First-principles data

TiSiC₂ (Cm, no. 8)
functional: WC
calculated min. direct gap: 1.104 eV

Fe₃SnGe₂ (P6/mmm, no. 191)
functional: MS0
magnetic moment: 1.01 μ_B/atom

Zn₂Cd₃S₃Se₂ (R3m, no. 160)
functional: r²SCAN+D3(BJ)-ATM
calculated min. direct gap: 1.601 eV

SnMnNa₂Se₄ (I4̄, no. 82)
functional: r2SCAN meta-GGA
Voigt–Reuss–Hill shear modulus: 6.84 GPa
E_VRH: 18.77 GPa
maximum spin magnetic moment on a single atom: 4.404 μ_B
Poisson's ratio (Voigt–Reuss–Hill average): 0.372
longitudinal wave velocity of the polycrystalline aggregate: 2.971 km s⁻¹
transverse elastic wave velocity in the polycrystal: 1.340 km s⁻¹

Mo₆Ta (R3̄m, no. 166)
functional: r2SCAN meta-GGA
density of states N(E) averaged over approximately E_F ± 0.2 eV: 0.476 states/eV per atom

C54 TiSi2 (Fddd), -1.2% biaxial strain in the (001) plane
functional: HSE06 hybrid DFT
lowest zone-centre optic mode frequency (negative when imaginary): 201.9 cm⁻¹

Zn₅CdS₄Se₂ (P3m1, no. 156), under 1 GPa
functional: DFT-LDA
V/N: 20.3 Å^3/atom

Ag3AuTeSe (R3), +1.6% biaxial strain in the (0001) plane
functional: revTPSS
energy relative to the unstrained structure: 3.136 meV per atom
mean in-plane stress σ_∥ (positive = tensile): 1.381 GPa

Ag₂CsBr₃ (Immm, no. 71)
functional: WC
formation energy: -1.01 eV per atom

Cs3F2Br (P-3m1), -3% biaxial strain in the (10-10) plane
functional: HSE06 hybrid DFT
calculated bandgap: 5.53 eV

Hf₃FeMn₂Sb₆ (P3̄1m, no. 162)
functional: DFT-LDA
density of states N(E) averaged over approximately E_F ± 0.4 eV: 0.840 states/eV per atom
electron spin polarization in an energy window around E_F: -21.78 %
maximum spin magnetic moment on a single atom: 3.320 μ_B

W4Ru (I4/mmm), on the lattice of W4Ag
functional: BEEF-vdW
calculated bandgap: 0.00 eV